Simulation summary

Sc2FeIr5B2 in P4/mbm | r2SCAN meta-GGA | Sc 3d partial density of states at the Fermi level per eV per Sc atom: 0.18 | Fe 3d partial density of states at the Fermi level per eV per Fe atom: 0.40 | Ir 5d partial density of states at the Fermi level per eV per Ir atom: 0.23 | B 2p partial density of states at the Fermi level per eV per B atom: 0.10
orthorhombic Cu2Ni4Sr3P6 in Immm, #71 | r2SCAN meta-GGA | Sr 4d partial density of states at the Fermi level per eV per Sr atom: 0.26 | Ni 3d partial density of states at the Fermi level per eV per Ni atom: 0.71 | Cu 3d partial density of states at the Fermi level per eV per Cu atom: 0.16 | P 3p partial density of states at the Fermi level per eV per P atom: 0.46
EuSnTeO6 in P312 | r2SCAN meta-GGA | O 2p partial density of states at the Fermi level per eV per O atom: 0.020
Mn4Pt15Ga in P4/mmm | r2SCAN meta-GGA | Mn 3d partial density of states at the Fermi level per eV per Mn atom: 0.21 | Pt 5d partial density of states at the Fermi level per eV per Pt atom: 0.80 | Ga 4s partial density of states at the Fermi level per eV per Ga atom: 0.13 | Ga 4p partial density of states at the Fermi level per eV per Ga atom: 0.097
orthorhombic ZnFeGe in Pmmm, #47 | r2SCAN meta-GGA | Fe 3d partial density of states at the Fermi level per eV per Fe atom: 0.82 | Zn 3d partial density of states at the Fermi level per eV per Zn atom: 0.009 | Ge 4s partial density of states at the Fermi level per eV per Ge atom: 0.003 | Ge 4p partial density of states at the Fermi level per eV per Ge atom: 0.080
monoclinic Sn2Au2PdSb2 in C2/m, #12 | r2SCAN meta-GGA | Pd 4d partial density of states at the Fermi level per eV per Pd atom: 0.24 | Au 5d partial density of states at the Fermi level per eV per Au atom: 0.10 | Sn 5s partial density of states at the Fermi level per eV per Sn atom: 0.086 | Sn 5p partial density of states at the Fermi level per eV per Sn atom: 0.48 | Sb 5s partial density of states at the Fermi level per eV per Sb atom: 0.068 | Sb 5p partial density of states at the Fermi level per eV per Sb atom: 0.51
orthorhombic GaMgLa2 in Cmcm, #63 | r2SCAN meta-GGA | La 5d partial density of states at the Fermi level per eV per La atom: 0.92 | La 4f partial density of states at the Fermi level per eV per La atom: 0.10 | Ga 4s partial density of states at the Fermi level per eV per Ga atom: 0.042 | Ga 4p partial density of states at the Fermi level per eV per Ga atom: 0.43
monoclinic Ti3US8 in C2/m, #12 | r²SCAN+rVV10 | U 6d partial density of states at the Fermi level per eV per U atom: 0.15 | U 5f partial density of states at the Fermi level per eV per U atom: 1.33 | Ti 3d partial density of states at the Fermi level per eV per Ti atom: 0.85 | S 3p partial density of states at the Fermi level per eV per S atom: 0.056
Mg2NiGa in P63/mmc | r2SCAN meta-GGA | Ni 3d partial density of states at the Fermi level per eV per Ni atom: 0.30 | Ga 4s partial density of states at the Fermi level per eV per Ga atom: 0.042 | Ga 4p partial density of states at the Fermi level per eV per Ga atom: 0.53
tetragonal RhMnBiO6 in P42nm, #102 | r²SCAN+U | Bi 6s partial density of states at the Fermi level per eV per Bi atom: 0.028 | Bi 6p partial density of states at the Fermi level per eV per Bi atom: 0.036 | Mn 3d partial density of states at the Fermi level per eV per Mn atom: 0.33 | Rh 4d partial density of states at the Fermi level per eV per Rh atom: 2.02 | O 2p partial density of states at the Fermi level per eV per O atom: 0.28
rhombohedral Fe3SbP6O24 in R3, #146 | r²SCAN+U | Fe 3d partial density of states at the Fermi level per eV per Fe atom: 0.081 | Sb 5s partial density of states at the Fermi level per eV per Sb atom: 0.001 | Sb 5p partial density of states at the Fermi level per eV per Sb atom: 0.003 | P 3p partial density of states at the Fermi level per eV per P atom: 0.006 | O 2p partial density of states at the Fermi level per eV per O atom: 0.30
orthorhombic PtPd14Se in Amm2, #38 | r2SCAN meta-GGA | Pd 4d partial density of states at the Fermi level per eV per Pd atom: 1.28 | Pt 5d partial density of states at the Fermi level per eV per Pt atom: 1.49 | Se 4p partial density of states at the Fermi level per eV per Se atom: 0.58
tetragonal SnZn4Au5 in P4/mmm, #123 | r2SCAN meta-GGA | Au 5d partial density of states at the Fermi level per eV per Au atom: 0.058 | Zn 3d partial density of states at the Fermi level per eV per Zn atom: 0.005 | Sn 5s partial density of states at the Fermi level per eV per Sn atom: 0.098 | Sn 5p partial density of states at the Fermi level per eV per Sn atom: 0.36
monoclinic La5SrSb6 in C2/m, #12 | r²SCAN+rVV10 | Sr 4d partial density of states at the Fermi level per eV per Sr atom: 0.19 | La 5d partial density of states at the Fermi level per eV per La atom: 0.16 | La 4f partial density of states at the Fermi level per eV per La atom: 0.088 | Sb 5s partial density of states at the Fermi level per eV per Sb atom: 0.002 | Sb 5p partial density of states at the Fermi level per eV per Sb atom: 0.60
tetragonal AgYAs2 in I4/mmm, #139 | r2SCAN meta-GGA | Y 4d partial density of states at the Fermi level per eV per Y atom: 0.11 | Ag 4d partial density of states at the Fermi level per eV per Ag atom: 0.043 | As 4s partial density of states at the Fermi level per eV per As atom: 0.020 | As 4p partial density of states at the Fermi level per eV per As atom: 0.28
orthorhombic Bi2AgF11 in Ibam, #72 | r2SCAN meta-GGA | Ag 4d partial density of states at the Fermi level per eV per Ag atom: 1.23 | Bi 6s partial density of states at the Fermi level per eV per Bi atom: 0.028 | Bi 6p partial density of states at the Fermi level per eV per Bi atom: 0.004 | F 2p partial density of states at the Fermi level per eV per F atom: 0.041
orthorhombic ZnAuIrMg in Pmmm, #47 | r2SCAN meta-GGA | Ir 5d partial density of states at the Fermi level per eV per Ir atom: 0.45 | Au 5d partial density of states at the Fermi level per eV per Au atom: 0.042 | Zn 3d partial density of states at the Fermi level per eV per Zn atom: 0.006
monoclinic Al13V in C2/m, #12 | r2SCAN meta-GGA | V 3d partial density of states at the Fermi level per eV per V atom: 1.20 | Al 3p partial density of states at the Fermi level per eV per Al atom: 0.22
tetragonal EuPb2AtF5 in P4/nmm, #129 | r2SCAN meta-GGA | Pb 6s partial density of states at the Fermi level per eV per Pb atom: 0.00 | Pb 6p partial density of states at the Fermi level per eV per Pb atom: 0.006 | Eu 5d partial density of states at the Fermi level per eV per Eu atom: 0.001 | Eu 4f partial density of states at the Fermi level per eV per Eu atom: 1.34 | At 6p partial density of states at the Fermi level per eV per At atom: 0.001 | F 2p partial density of states at the Fermi level per eV per F atom: 0.001
tetragonal Ru2CsAs2 in I4/mmm, #139 | r2SCAN meta-GGA | Ru 4d partial density of states at the Fermi level per eV per Ru atom: 1.03 | As 4s partial density of states at the Fermi level per eV per As atom: 0.029 | As 4p partial density of states at the Fermi level per eV per As atom: 0.25
tetragonal InPdRhMn in I-4m2, #119 | r2SCAN meta-GGA | Mn 3d partial density of states at the Fermi level per eV per Mn atom: 0.085 | Rh 4d partial density of states at the Fermi level per eV per Rh atom: 0.17 | Pd 4d partial density of states at the Fermi level per eV per Pd atom: 0.074 | In 5s partial density of states at the Fermi level per eV per In atom: 0.013 | In 5p partial density of states at the Fermi level per eV per In atom: 0.21
tetragonal Mn2VTa3 in P4/mmm, #123 | r2SCAN meta-GGA | Ta 5d partial density of states at the Fermi level per eV per Ta atom: 0.29 | V 3d partial density of states at the Fermi level per eV per V atom: 0.99 | Mn 3d partial density of states at the Fermi level per eV per Mn atom: 0.34
Ca3Rh4In4 in I-43m | r2SCAN meta-GGA | Ca 3d partial density of states at the Fermi level per eV per Ca atom: 0.22 | Rh 4d partial density of states at the Fermi level per eV per Rh atom: 0.52 | In 5s partial density of states at the Fermi level per eV per In atom: 0.044 | In 5p partial density of states at the Fermi level per eV per In atom: 0.41
orthorhombic Al4PtCa in Cmcm, #63 | r2SCAN meta-GGA | Ca 3d partial density of states at the Fermi level per eV per Ca atom: 0.27 | Pt 5d partial density of states at the Fermi level per eV per Pt atom: 0.13 | Al 3p partial density of states at the Fermi level per eV per Al atom: 0.25
Y2Pd4AlGe3 in P-4m2 | r2SCAN meta-GGA | Y 4d partial density of states at the Fermi level per eV per Y atom: 0.77 | Pd 4d partial density of states at the Fermi level per eV per Pd atom: 0.31 | Al 3p partial density of states at the Fermi level per eV per Al atom: 0.37 | Ge 4s partial density of states at the Fermi level per eV per Ge atom: 0.032 | Ge 4p partial density of states at the Fermi level per eV per Ge atom: 0.46
YMg3Co8 in R3m | r2SCAN meta-GGA | Y 4d partial density of states at the Fermi level per eV per Y atom: 0.39 | Co 3d partial density of states at the Fermi level per eV per Co atom: 0.94
monoclinic AuH3SBr3 in Pc, #7 | r²SCAN+rVV10 | Au 5d partial density of states at the Fermi level per eV per Au atom: 0.16 | H 1s partial density of states at the Fermi level per eV per H atom: 0.00 | S 3p partial density of states at the Fermi level per eV per S atom: 0.001 | Br 4p partial density of states at the Fermi level per eV per Br atom: 0.10
orthorhombic CoTa2P in Amm2, #38 | r2SCAN meta-GGA | Ta 5d partial density of states at the Fermi level per eV per Ta atom: 0.84 | Co 3d partial density of states at the Fermi level per eV per Co atom: 1.09 | P 3p partial density of states at the Fermi level per eV per P atom: 0.12
tetragonal Mn4YP2 in P42/mnm, #136 | r2SCAN meta-GGA | Y 4d partial density of states at the Fermi level per eV per Y atom: 0.51 | Mn 3d partial density of states at the Fermi level per eV per Mn atom: 0.81 | P 3p partial density of states at the Fermi level per eV per P atom: 0.094
orthorhombic AgBa3As4 in Immm, #71 | r²SCAN+rVV10 | Ba 5d partial density of states at the Fermi level per eV per Ba atom: 0.12 | Ag 4d partial density of states at the Fermi level per eV per Ag atom: 0.095 | As 4s partial density of states at the Fermi level per eV per As atom: 0.008 | As 4p partial density of states at the Fermi level per eV per As atom: 0.26
tetragonal PuBiCeO2 in I4mm, #107 | r2SCAN meta-GGA | O 2p partial density of states at the Fermi level per eV per O atom: 0.038
orthorhombic Zn5Pd5Y2 in Pmmm, #47 | r2SCAN meta-GGA | Y 4d partial density of states at the Fermi level per eV per Y atom: 0.91 | Pd 4d partial density of states at the Fermi level per eV per Pd atom: 0.18 | Zn 3d partial density of states at the Fermi level per eV per Zn atom: 0.012